Calculations on interstitial H next to interstitial O in 4H-SiC (space group P63mc) (in its lowest form at each charge) with HSE (remark: not checked against measurements) yield a transition level above the valence band top at a hydrostatic volume change of -1.5% (+1/-1) of 2.433 eV, a transition level above the valence band top at a hydrostatic volume change of +1.5% (+1/-1) of 2.405 eV, a transition level above the valence band top at +2% biaxial strain in the (001) plane (+1/-1) of 2.263 eV, a transition level above the valence band top at -1% strain under uniaxial stress along [100] in the most favourable orientation (+1/-1) of 2.346 eV and a transition level above the valence band top at +1% strain under uniaxial stress along [100] in the most favourable orientation (+1/-1) of 2.364 eV. With HSE06 on r²SCAN geometries, we obtain for a Zn atom (bonded to 5 O; 2.75 Å from the defect) at interstitial H (charge +1; as a hydroxyl; nearest metals In at 2.6 Å, In at 2.6 Å, Zn at 2.8 Å, In at 2.8 Å and Zn at 3.0 Å) in low-density amorphous InGaZnO4 (4.75 g/cm³) (remark: such values missed their lab check; a learned potential made the glass) a quadrupole coupling C_Q of ⁶⁷Zn of -15.3 MHz. Calculations on the reaction CH3CF=CH2(g) → CH3CCH2(g) + F(g) (parent molecule: 2-fluoropropene) with PBE0-D3(BJ)//ωB97X-D3(BJ) (remark: not checked against measurements) yield a bond dissociation energy at 0 K of 5.22 eV. Calculations on an adatom of In on free-standing monolayer 2H-WSe2 with r²SCAN+rVV10 (remark: such values missed their lab check) yield a transition level above valence band (+1/0) of 1.24 eV, a transition level below conduction band (+1/0) of 0.46 eV, a transition level relative to the vacuum level (+1/0) of -4.10 eV, a transition level above valence band (0/-1) of 2.02 eV, a transition level below conduction band (0/-1) of -0.32 eV and a transition level relative to the vacuum level (0/-1) of -3.32 eV. With HSE06 on r²SCAN geometries, we obtain for substitutional P on the N site at the (10-10) IDB* in GaN (space group No. 186) (charge state 0) (remark: not checked against measurements) a segregation energy (on the site nearest the fault plane, negative if bound) of 0.205 eV and a segregation energy (on the lowest site near the fault, negative if bound) of -0.018 eV. Calculations on P42/nmc tetragonal Hf0.5Zr0.5O2 containing 9.38% silicon on the metal sites (no applied stress, one SQS realization with cell contents Zr15Hf14Si3O64) with r²SCAN (remark: the same calculation in r2SCAN+rVV10 missed its lab check; the tetragonal cell is distorted, and is tetragonal only on average; the cell is held, and may deform if free) yield a mean static permittivity (at fixed strain) of 40.0, a lowest principal static permittivity (at fixed strain) of 18.6, a middle principal static permittivity (at fixed strain) of 40.4 and a highest principal static permittivity (at fixed strain) of 61.2. With PBEsol ΔSCF on r²SCAN geometries, we obtain for a Si atom (bonded to 4 O at 1.60 to 1.62 Å; 5.2 Å into the amorphous SiO2 from the electrode's outer plane) in a stack of Mo(110)/a-SiO2/Mo(110) stack with 1.8 extra O atoms per nm² (remark: atoms' shifts narrowly missed their lab check; one small model of the interface; the stack has a lower, rebuilt form; the shift's zero is unsure by a few tenths of an eV; the frozen core made Si's shifts 12% too large in test molecules) a core-level Si 2p binding-energy shift (relative to the mean line 3 to 5.5 Å from the metal in the amorphous SiO2) of -0.01 eV, an initial-state part of the Si 2p shift (relative to the mean line 3 to 5.5 Å from the metal in the amorphous SiO2) of -0.04 eV and a final-state (screening) part of the Si 2p shift (relative to the mean line 3 to 5.5 Å from the metal in the amorphous SiO2) of 0.03 eV. Calculations on the reaction ZnEt2 → ZnEt* + Et* (ZnEt2 = diethylzinc) on clean TiN(100) (1.16 nm² supercell, gas pressure 10 Pa) with transition-state theory on rev-vdW-DF2//r²SCAN+rVV10 (remark: this method missed its lab check on sticking probabilities; the product can fall back, so it assumes a further step that takes 1 s; with estimated vibrations) yield a log10 of the net rate per site in s⁻¹, ignoring competing reactions (150 °C) of -10.0, a log10 of the net rate per site in s⁻¹, ignoring competing reactions (250 °C) of -10.7, a log10 of the net rate per site in s⁻¹, ignoring competing reactions (350 °C) of -11.1 and a log10 of the net rate per site in s⁻¹, ignoring competing reactions (450 °C) of -11.4. With PBE0-D3(BJ)/SMD//B3LYP-D4, we obtain for the aqueous cleavage of the Si-O bond of Si(OH)3-OAs(OH)2 (a cluster model of arsenic-doped oxide) by F⁻ (3 further explicit waters, etchant at 1 mol/L, associative path) (remark: this method missed its lab check) a Gibbs energy barrier at 25 °C (largest rise from the reactants or any minimum reached first) of 44.4 kJ/mol and a log10 of the Eyring rate per bond in s⁻¹ (25 °C, 1 mol/L of etchant) of 5.0. Calculations on a H interstitial complexed with substitutional B on the Al site in AlN (charge +1, Cs symmetry, local vibrational mode: the 3rd highest of 3) with HSE06 at r²SCAN's lattice yield a harmonic wavenumber of 990 cm-1. With r²SCAN with HSE06 band edges, we obtain for a Ni interstitial in GaAs (remark: a lower state may be missing; spin-orbit coupling matters here, and is left out; less sure for a partly filled d or f shell) a transition level above valence band (+1/0) of 0.31 eV and a transition level below conduction band (+1/0) of 1.04 eV. With r²SCAN, we obtain for an O atom (bonded to 1 In and 2 Ga at 1.80 to 2.10 Å) in amorphous phase of In-Ga-Zn-O with 2:2:1 cation stoichiometry (defect-free quenched configuration #3) (remark: such values missed their lab check; a learned potential made the glass) a quadrupole coupling C_Q of ¹⁷O of 4.89 MHz and a field-gradient asymmetry η of 0.36. Calculations on a single Rh adatom on fluorinated α-Al2O3(0001), with 15.3 bridging F per nm² (unreacted adsorbed state) with HSE06+D3(BJ)//r²SCAN+rVV10 (remark: the same calculation in r2SCAN+rVV10 missed its lab check) yield a binding energy against the free atom (positive if bound) of 0.35 eV. With r²SCAN, we obtain for L12 MgAg3 (space group Pm-3m) (remark: not checked against measurements) a squared Drude plasma energy of 80.2 eV². Calculations on the F⁻-assisted Si–O hydrolysis step in the aqueous etching of SiO2 (modeled by the Si(OSiH3)(OH)2-OSiH3 cluster) (3 extra explicit H2O, [etchant] = 1 M, associative alternative to the lowest pathway found) with PBE0-D3(BJ)/SMD//B3LYP-D4 (remark: this method missed its lab check) yield a Gibbs energy barrier at 25 °C (largest rise from the reactants or any minimum reached first) of 73.5 kJ/mol. With r²SCAN+rVV10, we obtain for Ga-doped tetragonal (P42/nmc) HfO2 with Ga on 18.8% of cation sites and compensating vacancies on 4.69% of O sites (no applied stress, one SQS realization with cell contents Hf26Ga6O61) (remark: not checked against measurements; the tetragonal cell is distorted, and is tetragonal only on average) a shortest edge of the pseudocubic cell of 5.029 Å, a middle edge of the pseudocubic cell of 5.057 Å and a longest edge of the pseudocubic cell of 5.141 Å. Calculations on the gas-phase electron-impact dissociative ionization e + RuF(OH) → Ru(OH)⁺ + F + 2e with PBE0-D3(BJ)//ωB97X-D3(BJ) (remark: not checked against measurements) yield a thermochemical threshold energy at 0 K of 12.70 eV. With a collision-limit estimate on r²SCAN-D4//PBE0-D3(BJ), we obtain for the gas-phase reaction Zr(MeCp)Et3 → Zr(MeCp)Et2 + Et (remark: not checked against measurements) a log10 of an upper bound on the high-pressure rate constant in s⁻¹ (200 °C) of -6.3, a log10 of an upper bound on the high-pressure rate constant in s⁻¹ (300 °C) of -1.7 and a log10 of an upper bound on the high-pressure rate constant in s⁻¹ (400 °C) of 1.5. Calculations on a Zn atom (bonded to 4 O at 1.90 to 2.01 Å) in amorphous In-Ga-Zn oxide (In:Ga:Zn = 5:1:3) (defect-free, quenched sample 2) with LAK on r²SCAN geometries (remark: such values missed their lab check; a learned potential made the glass) yield a quadrupole coupling C_Q of ⁶⁷Zn of 17.1 MHz. With PBE0-D3(BJ)//ωB97X-D3(BJ), we obtain for dissociative electron attachment to gas-phase GeClI3 yielding GeI3⁻ + Cl (remark: not checked against measurements) a thermochemical threshold energy at 0 K of -0.24 eV. Calculations on the R3m phase of InGaZnO4 with silicon impurities occupying 4% of the indium lattice sites (4.9×10²⁰ per cm³) (layered Ga/Zn ordering, periodically repeated neutral impurities, r2SCAN lattice of the pure host crystal, spin-orbit coupling not included) with r²SCAN (remark: the same calculation in HSE06 missed its lab check) yield a Fermi level above the valence band edge of 2.485 eV, a rise of the absorption edge of 0.743 eV, an optical effective mass of the electrons of 0.358 m_e and a unscreened plasma energy of 1.38 eV. Calculations on Ta(CH3NCH2) adsorbed on Al-terminated Al3Ta(110) with rev-vdW-DF2 (remark: this method missed its lab check) yield a formation energy (against Ta(s), CH4(g), NH3(g) and H2(g)) of 2.63 eV. Calculations on lone magnesium atom on a free-standing one-layer 1H-NbS2 membrane with one vacant S column (two S atoms missing) with r²SCAN+rVV10 on rev-vdW-DF2 geometries (remark: this method missed its lab check; noisy, as this method makes the sheet falsely magnetic) yield a binding energy (at its deepest site, against the free atom, positive if bound) of 2.92 eV, an energy relative to the free atom (at the transition state for passing through) of -0.85 eV, an energy relative to an adatom on the pristine sheet (at its deepest site) of 0.12 eV and an energy relative to an adatom on the pristine sheet (at the transition state for passing through) of 2.19 eV. Calculations on butyl(dimethylamino)dimethylsilane adsorbed on methylated amorphous SiO2 (a model of SiOCH), with 2.8 Si-CH3 and 1.4 OH per nm² (1.45 nm² cell) with ωB97M-V//r²SCAN+rVV10 (remark: not checked against measurements; one patch of a glass that a learned potential made; the slab may have a lower form) yield a molecular adsorption energy (negative if bound) of -1.05 eV.